Simulation summary

| Formula | Space group | Method | Mixing energy relative to Ga₃AlAs₃Sb and Ga₃AlP₃Sb in the R3m structure [meV per atom] |
|---|---|---|---|
| ordered Ga₀.₇₅Al₀.₂₅As₀.₁₂₅P₀.₆₂₅Sb₀.₂₅ | #6 | PBE | 0.859 |